Calculated properties

Compound & Case & Functional & Remark & +1/-1 trap level above the valence band edge of 4H-SiC [eV] \\
\hline
interstitial H near the interface of SiO2 on the polar faces of 4H-SiC & 4.6 Å into the 4H-SiC from interface 1, the Si face, (0001), of 4H-SiC against SiO2, bonded to 1 C + 1 Si at charge +1, bonded to 3 Si at charge -1 & r²SCAN & one site in one model; its depth differs with its charge; the same calculation in HSE06 missed its lab check & 1.38 \\